Computed values

Ca3Zn3Te2O12 (space group Ia-3d) by r²SCAN -> mean phonon frequency ⟨ω⟩ for Ca atoms 212 cm^-1, mean phonon frequency ⟨ω⟩ for Zn atoms 199 cm^-1, mean phonon frequency ⟨ω⟩ for Te atoms 260 cm^-1, mean phonon frequency ⟨ω⟩ for O atoms 453 cm^-1
LaCu3S3 (space group R-3) by r²SCAN -> mean phonon frequency ⟨ω⟩ for La atoms 116 cm^-1, mean phonon frequency ⟨ω⟩ for Cu atoms 103 cm^-1, mean phonon frequency ⟨ω⟩ for S atoms 248 cm^-1
Ag3InGa2Se6 (space group I-4) by r2SCAN+rVV10 -> mean phonon frequency ⟨ω⟩ for Ag atoms 74 cm^-1, mean phonon frequency ⟨ω⟩ for In atoms 123 cm^-1, mean phonon frequency ⟨ω⟩ for Ga atoms 174 cm^-1, mean phonon frequency ⟨ω⟩ for Se atoms 153 cm^-1
CoMnTeO6 (space group P4_2nm) by r2SCAN+U -> ⟨ω_ph⟩ 401 cm^-1, Debye temperature from the mean phonon frequency 768 K, maximum phonon gap 36 cm^-1, ZPE 74.5 meV atom⁻¹, heat capacity per unit mass at constant volume and 298 K 0.483 J/g·K
PtSeS (space group C2/m) by r2SCAN+rVV10 -> mean phonon frequency ⟨ω⟩ for Pt atoms 151 cm^-1, mean phonon frequency ⟨ω⟩ for Se atoms 177 cm^-1, mean phonon frequency ⟨ω⟩ for S atoms 297 cm^-1
U2ZrS5 (space group Pnma) by r²SCAN -> mean phonon frequency ⟨ω⟩ for U atoms 84 cm^-1, mean phonon frequency ⟨ω⟩ for Zr atoms 161 cm^-1, mean phonon frequency ⟨ω⟩ for S atoms 239 cm^-1
Bi2Ge3Se6 (space group R3m) by r2SCAN+rVV10 -> ⟨ω_ph⟩ 112 cm^-1, Debye temperature from the mean phonon frequency 216 K, maximum phonon gap 0 cm^-1, ZPE 20.9 meV atom⁻¹, heat capacity per unit mass at constant volume and 298 K 0.240 J/g·K
CuPtRhS4 (space group Imma) by r²SCAN -> mean phonon frequency ⟨ω⟩ for Cu atoms 125 cm^-1, mean phonon frequency ⟨ω⟩ for Pt atoms 153 cm^-1, mean phonon frequency ⟨ω⟩ for Rh atoms 204 cm^-1, mean phonon frequency ⟨ω⟩ for S atoms 311 cm^-1
Co21Sn2B6 (space group Fm-3m) by r²SCAN -> ⟨ω_ph⟩ 262 cm^-1, Debye temperature from the mean phonon frequency 503 K, ZPE 48.8 meV atom⁻¹, heat capacity per unit mass at constant volume and 298 K 0.403 J/g·K
G-phase Nb6Co16Si7 by r²SCAN -> mean phonon frequency ⟨ω⟩ for Nb atoms 162 cm^-1, mean phonon frequency ⟨ω⟩ for Co atoms 239 cm^-1, mean phonon frequency ⟨ω⟩ for Si atoms 353 cm^-1
CoSn (space group P6/mmm) by r²SCAN -> mean phonon frequency ⟨ω⟩ for Co atoms 187 cm^-1, mean phonon frequency ⟨ω⟩ for Sn atoms 132 cm^-1
antiperovskite Y3InC by r²SCAN -> mean phonon frequency ⟨ω⟩ for Y atoms 140 cm^-1, mean phonon frequency ⟨ω⟩ for In atoms 94 cm^-1, mean phonon frequency ⟨ω⟩ for C atoms 428 cm^-1